SiO2/GaN (polar faces), Si atom (bonded to 3 O at 1.62 to 1.65 Å and 1 Ga at 2.48 Å; 1.7 Å from the defect's centre; 1.7 Å into the amorphous SiO2 from the interface at the Ga face (0001) of GaN) at an O vacancy (charge 0; 0.7 Å into the amorphous SiO2 from the interface at the Ga face (0001) of GaN) in a stack by HSE06 ΔSCF (remark: atoms' shifts narrowly missed their lab check; one small model of the interface; the frozen core made Si's shifts 12% too large in test molecules) => ΔBE (Si 2p, same atom, with defect minus without) -0.87 eV
fifth transition state in the aqueous cleavage of the Si-N bond of Si(NH2)2(OH)-N(SiH3)2 (a cluster model of silicon nitride) by HF with H3PO4, 3 further explicit waters, etchant at 1 mol/L, its parts already together, associative path; at this point: Si-O forms by ωB97M-V/SMD//B3LYP-D4 => Wiberg bond index of the Si–N bond to the leaving group 0.69, IAO partial charge of the central Si 1.82 e, q_IAO(leaving N) -1.34 e, WBI of the forming Si–O bond 0.11
Ni3Al (Pm-3m), randomly placed interstitial O atoms, 5.8 per 100 lattice sites, begun with parallel moments, atoms at rest, averaged over directions, two spin channels in parallel by r²SCAN + Kubo-Greenwood on PBEsol geometries (remark: not checked against measurements; spin mixing could raise it; any ferromagnetism of this host is weak, and may not be real; this functional tends to overestimate metals' moments) => electrical resistivity in the T → 0 limit 122 μΩ-cm, ratio of residual resistivity ρ_0 to defect content 21 μΩ cm per % of sites
carbon interstitial (C_i) in the vicinity of the Al2O3–4H-SiC(0001) interface, 2.8 Å into the amorphous Al2O3 from interface 1, the Si face, (0001), of 4H-SiC against Al2O3, bonded to 1 Al + 2 O at charge +2, bonded to 2 Al + 1 H + 1 O at charge -2, Fermi level at the VBM of 4H-SiC, against graphite by HSE06 hybrid DFT (remark: one site in one model; its rebonding leaves an atom further out short of a bond; the defect moves or rebonds away from this site; not checked against measurements) => formation energy (q = 0) 3.97 eV, formation energy (q = -1) 5.84 eV, formation energy (q = -2) 8.50 eV
amorphous indium gallium zinc oxide with an atomic ratio of In:Ga:Zn = 4:1:1, Zn atom (bonded to 5 O at 2.00 to 2.20 Å), defect-free, quenched sample 6 by r2SCAN meta-GGA (remark: such values missed their lab check; a learned potential made the glass) => C_Q(⁶⁷Zn) -12.0 MHz, asymmetry parameter of the nuclear quadrupole interaction 0.65
dissociation of adsorbed HCOOH into adsorbed CHOH and O on Rh(111) at an EtCp precoverage of 1.9 nm⁻², 1.57 nm² cell by rev-vdW-DF2 (remark: not checked against measurements) => ΔE_rxn (species adsorbed separately) 0.21 eV
free-standing θ-Al2O3(001) slab (C2/m) with 6 cation layers, indexed on a 11.8 × 2.9 × 5.6 Å cell, 2×1 cell, with 1 × (O added as a peroxide) on each face per 34 Å² cell by LDA on r²SCAN+rVV10 geometries (remark: not checked against measurements) => reaction energy per O added to the bare film as a peroxide from O2 (negative if favourable) -1.054 eV
Si(100)-2×1 with the dangling bond of every dimer atom saturated by one Br, etch step (*Si)2(*SiBr)SiBr + F2(g) → (*Si)2SiBrF + *SiBrF (F2 breaking the Si-Si dimer bond), 1.18 nm² cell by r²SCAN+rVV10 (remark: its k-points omit Γ, so the gap may be too wide) => pre-reaction highest occupied energy level of the slab with respect to vacuum -5.95 eV, energy of the lowest unoccupied state of the initial slab, referenced to vacuum -4.47 eV, slab HOMO energy vs. vacuum after reaction, with any gas-phase product removed -5.94 eV, slab LUMO energy vs. vacuum after reaction, with any gas-phase product removed -4.35 eV
zincblende cadmium telluride (F-43m), sodium substitutional on cadmium (Na_Cd), charge -1, atom: Te with 3 Cd at 2.79 Å and 1 Na at 2.95 Å, 2.9 Å from the defect by r²SCAN ΔSCF (remark: such values missed their lab check, which had only other elements) => ΔBE(Te 3d) vs. defect-free bulk -0.64 eV, initial-state Te 3d binding-energy shift with respect to the pristine crystal -0.74 eV, core-hole screening component of the tellurium 3d XPS chemical shift vs. the defect-free crystal 0.10 eV
SrZrO3 (perovskite, 8 f.u. cell, 1 Mg in place of Zr, 2 La in place of Sr), lowest arrangement found, stress-free, space group P1, pseudocubic axes a ≤ b ≤ c, single domain at 0 K and fixed strain by DFT-LDA (remark: the same calculation in r2SCAN+rVV10 missed its lab check; the cell is polar, so this may be a frozen ferroelectric's response) => smallest eigenvalue of the static dielectric tensor 28.7, intermediate principal component of the diagonalized static dielectric tensor 29.2, largest principal zero-frequency dielectric constant 33.6
an O vacancy near the interface of HfSiO4 on Si(001), 0.4 Å into the amorphous HfSiO4 from interface 1, the upper (001) face of Si against HfSiO4 by HISS (remark: one site in one model; a lower structure may be missing; the same calculation in HSE06 missed its lab check) => E(+2/0) − E_V, with E_V of Si 0.13 eV
4H-silicon carbide (P63mc), complex of a silicon-on-carbon antisite defect and an interstitial fluorine atom (Si_C–F_i), 4H polytype, charge 0, spin 1/2, on the hexagonal site of C, about Cs symmetry, nucleus: Si with 4 C at 1.88 to 1.89 Å, 4.84 Å from the atom with the most spin by r²SCAN on HSE06 geometries (remark: this charge is never the stable one; the isotropic part lacks core polarization) => A_iso(²⁹Si) -15.8 MHz, ²⁹Si anisotropic HFCC A_aniso (A∥ = A_iso + 2A_aniso) -2.94 MHz
rearranged form of amorphous HfO2 with F, then modified (O replaced by 2 F: 0.8 per nm²), recoil ejection of HfF from the surface, kick along the outward normal to the group HfF as a whole, which has 2 Hf-O and 5 Hf-F bonds to the surface and whose Hf lies 1.77 Å below the highest atom, 1.19 nm² cell at 0 K by r2SCAN meta-GGA (remark: a learned potential made the glass) => mean Hf–O anchoring bond length, pre-kick 2.45 Å, mean Hf–F anchoring bond length, pre-kick 2.15 Å, d(Hf-F) within the group, prior to the kick 1.89 Å, group Bader charge q_Bader before recoil 2.10 e, q_Bader of the kicked Hf (before the kick) 2.76 e, average Bader charge on the bonded F neighbours prior to recoil -0.73 e
near-interfacial V_O defect containing 2 added H atoms, m-HfO2(001) on a-SiO2, 5.9 Å into the monoclinic HfO2 from interface 1 by HISS (remark: one site in one model; a metastable level in HSE06; the passivant doesn't stay bonded at the defect; its depth differs with its charge; the same calculation in HSE06 missed its lab check) => E(+3/+2) − E_v, m-HfO2 0.45 eV
rutile TiO2, clean (110) surface, ordered monolayer of the thiol C2H6S (R-SH → RS* + H*, R = ethyl, H* on a surface anion), 5.23 molecules per nm², 2 per cell by optB88-vdW on rev-vdW-DF2 geometries (remark: not checked against measurements; sensitive to the slab's thickness; not every molecule is bonded to the surface; protons moved, so the layer isn't quite the equation's product) => ΔE_rxn per molecule (vs uncoated surface + gas, negative if favourable) -0.89 eV
(2×2)-O/Ru(0001) (0.25 ML, hcp hollow), Cl atom (in Cl4W; bonded to W, and to 2 Ru of the surface; Cl-W 2.57 Å, Cl-surface Ru 2.51 to 2.62 Å) of reacted WCl6 (split into Cl4W (on O and Ru) and 2 × Cl (on Ru)), coverage 0.99 per nm² by PBEsol ΔSCF on r²SCAN+rVV10 geometries (remark: its lab check passed, but had no case like this; other products may be lower) => Cl 2p3/2 core-level binding energy relative to E_F (calibrated against one experimental peak) 199.05 eV
a shorted capacitor of polar (Pca21) ZrO2 (001) between Mo(110) electrodes, 8 cation planes thick, bcc Mo strained to fit the film, abrupt single-domain model, polarization counted from cubic fluorite, with 1/2 H added for each outermost cation at its top interface, polarized toward the top interface by LDA on r²SCAN+rVV10 geometries (remark: not checked against measurements) => change in electron barrier height at the top interface relative to the stoichiometric interface -0.05 eV
clean W(110) single-crystal surface, ordered monolayer of the phosphonic acid C18H39O3P (R-PO(OH)2 → RPO3H* + ½ H2, R = octadecyl), 4.04 molecules per nm², 2 per cell by rev-vdW-DF2 (remark: this kind of calculation missed its lab check; such changes were mostly too negative) => Φ_coated − Φ_uncoated -2.67 eV
Si-rich a-SiN:H with 13 at.% H (Si52N56H16 model), reaction Si-H + H2 → Si-H + H2 of one molecule with one Si-H bond, at one 1.49 Å bond picked as typical, with the attacked Si bonded to 1 H, 1 N and 2 Si, and the leaving H to 1 Si by r²SCAN+rVV10 (remark: the glass is a bond-switching model) => calculated zone-center band gap of the bare supercell before adding the molecule 2.65 eV, calculated zone-center band gap of the supercell with the intact molecule next to the reaction site 2.65 eV, calculated E_g (Γ point, TS) 2.59 eV, calculated zone-center band gap of the reacted supercell 2.65 eV
bare β-Ga2O3(010), Cl atom (bonded to 2 Ga of the surface) of reacted MoO2Cl2 (split into ClMoO2 (on Ga and O) and Cl (on Ga)), coverage 0.73 per nm² by r²SCAN on r²SCAN+rVV10 geometries (remark: the surface is metastable, as it has a lower form; other products may be lower) => initial-state Bader charge of Cl (no core hole) -0.55 e, Bader charge on Cl in the core-hole state, including the charge of the hole 0.09 e, ΔN_Bader of the adsorbate (core-hole state minus ground state, overestimates charge transfer) 0.32
P at the coherent interface of Cu(111) with two sheets of h-BN, one solute atom per 0.66 nm², matched at 1:1 surface cells, rotated by 0°, BN strained by 0.7% and 0.7% by r²SCAN+rVV10 (remark: the same calculation in r2SCAN missed its lab check; an idealized interface, with no sites tried inside the BN; includes a transfer of charge that parted faces wouldn't have) => change in ideal work of separation per segregant atom, Rice-Wang thermodynamic model, segregant on the BN fracture surface (negative if embrittling) 4.45 eV, change in interfacial work of separation ΔW_sep per area, solute on the BN side after fracture 1.08 J/m²
isolated Cd atom on defective free-standing ML 1T-ZrS2 (one V_S, upper S sublayer) by rev-vdW-DF2 on r²SCAN+rVV10 geometries (remark: not checked against measurements; assumes that the spin changes freely) => through-layer migration barrier for an atom landing on the upper face, relative to its landing site 3.15 eV, through-sheet diffusion barrier from below, starting at the landing site 2.41 eV
bilayer of GaSe-type In2SSe (S-In-In-Se from the bottom) midway between AbbA BccB and AbbA CaaC stacking, sites lettered from the bottom, anions in capitals by rev-vdW-DF2 (remark: not checked against measurements; sensitive to the choice of valence shells) => E_rel (reference: AbbA BccB stacking) 20.85 meV per unit cell, interlayer separation measured between the facing planes of atoms 3.111 Å
free sheet of graphene, one impact of a neutral 25 eV Cl atom, incident along the normal, on a line that passes 1.10 Å from C at the top and 1.11 Å from C at the top, slab at 0 K, depths below the host's highest atom, negative above it by r²SCAN molecular dynamics (remark: one trajectory, not a mean) => kinetic energy carried by the projectile 52.9 fs into the trajectory 1.16 eV, kinetic energy carried by the projectile 73 fs into the trajectory 2.30 eV, kinetic energy carried by the projectile 90 fs into the trajectory 2.55 eV
gallium zinc oxide (amorphous, 1 Ga per 1 Zn), O atom (bonded to 3 Ga; 3.98 Å from the defect) at interstitial H (charge -1; as H on metal; nearest metals Zn at 1.6 Å, Zn at 1.7 Å, Ga at 3.2 Å, Ga at 3.2 Å and Ga at 3.5 Å) by r2SCAN meta-GGA (remark: not checked against measurements; a learned potential made the glass; usually not the lowest form at this charge; includes a lasting rearrangement of the glass; without the cell's charged background, about 0.2 eV higher per unit of positive charge; with the core hole its sign may differ) => initial-state chemical shift of the O 1s binding energy from its mean in the defect-free film 0.46 eV, defect-induced initial-state shift in the O 1s binding energy of the same atom 0.08 eV
magnesium segregated at the Ru(0001)∥Si-terminated 3C-SiC(111) coincidence interface, one solute atom per 0.76 nm², matched at 4:3 surface cells, rotated by 30°, SiC strained by 1.4% and 1.4% by r2SCAN meta-GGA (remark: not checked against measurements; an idealized interface, with no sites tried inside the SiC; includes a transfer of charge that parted faces wouldn't have) => E_seg,FS (solute, bulk Ru substitutional site to SiC fracture surface, negative if bound) -1.68 eV
wurtzite aluminum nitride (P63mc), complex of a zirconium substitutional on aluminum and a nitrogen vacancy (Zr_Al–V_N), charge +1, spin 1/2, about Cs symmetry, nucleus: Al with 4 N at 1.89 to 1.90 Å, 3.19 Å from the atom with the most spin by DD-PBE0 on HSE06 geometries => ²⁷Al nuclear quadrupole coupling constant (NQCC) 1.22 MHz, atomic spin population (Voronoi partitioning) 0.033 electrons
a 6-atom Mn cluster on bare β-Si3N4(0001), lowest form found, unreacted with the surface by r²SCAN+rVV10 (remark: this method missed its lab check; an atom lies within the surface; the program warned about an electronic state; the surface is metastable, as it has a lower form; the flat form isn't level) => E_detach (one atom to an isolated adatom) -1.63 eV
amorphous In-Ga-Zn oxide (In:Ga:Zn = 2:1:2), O atom (of a hydroxyl; neighbours Zn at 1.97 Å (which has 4 O), In at 2.10 Å (5 O); H at 0.974 Å; 0.97 Å from the defect) at an O vacancy holding two H (charge +2; as one H on metal and a hydroxyl; the missing O was bonded to 3 In and 1 Zn; nearest metals Zn at 1.9 Å, In at 2.1 Å, In at 2.2 Å, Ga at 3.7 Å and In at 3.8 Å) by r2SCAN meta-GGA (remark: not checked against measurements; a learned potential made the glass; without the cell's charged background, about 0.2 eV higher per unit of positive charge; with the core hole its sign may differ) => initial-state chemical shift of the O 1s binding energy from its mean in the defect-free film 1.02 eV, defect-induced initial-state shift in the O 1s binding energy of the same atom 1.19 eV
nickel monoaluminide (Pm-3m), rhenium substitutional on nickel (Re_Ni) by r2SCAN meta-GGA => Re Bader charge -3.80 e, magnetic moment on the Re atom 0 Bohr magnetons, relaxation volume 6.1 Å^3, d_min(Re-Al) 2.53 Å, d_min(Re-Ni) 2.88 Å
densified amorphous SiO2, reaction Si-O + H2 → Si-H + H-O of one molecule with one Si-O bond, at one 1.65 Å bond picked for a low transition state, with the attacked Si bonded to 4 O, and the leaving O to 2 Si at an angle of 124° to the bond by rev-vdW-DF2 on r²SCAN+rVV10 geometries (remark: barely checked against measurements; the glass is a bond-switching model; probably about 0.2 eV too low, to judge by coupled cluster on molecules) => TS energy (relative to the isolated molecule and bare glass) 1.77 eV, barrier height from the molecule's lowest-energy configuration adjacent to the bond 1.40 eV
Nb3B4 (Immm) by DFT (PBEsol) (remark: not checked against measurements) => Fermi surface area (both spin channels included) 29.8 Å⁻², ⟨v_F⟩ 7.09 ×10⁵ m/s, N(E_F) 0.287 states/(eV atom)